Simulation summary

GGA-PBEsol run on orthorhombic ZrTiSi2 (space group Cmmm, No. 65), in the unit cell of NbTiSi2 finished: electronic DOS in a window of about ±0.2 eV centered on the Fermi energy = 0.574 states/eV per atom
AM05 run on CuAu-type PtNi finished: electronic DOS in a window of about ±0.2 eV centered on the Fermi energy = 1.952 states/eV per atom
DFT-LDA run on orthorhombic AlW6 (space group Fmmm, No. 69) finished: electronic DOS in a window of about ±0.2 eV centered on the Fermi energy = 0.505 states/eV per atom
GFN1-xTB (tight binding) run on CSi7 (space group P-43m) finished: electronic DOS in a window of about ±0.2 eV centered on the Fermi energy = 0.139 states/eV per atom, shear modulus (VRH average) = 52.47 GPa, Young's modulus E in the Hill approximation = 135.1 GPa, elastic stiffness constant C11 = 155.3 GPa, elastic stiffness constant C12 = 81.15 GPa, elastic stiffness constant C44 = 66.21 GPa